Calculated properties

CuInSSe (R3m) by PET-OMat-S (machine-learned potential) -> ΔEf -0.3 eV atom⁻¹
ordered Sn0.25Ge0.25Si0.5O2 (Immm) by rSCAN (remark: doubtful: it includes the strain energy of another functional's geometry) -> ΔEf -2.2 eV atom⁻¹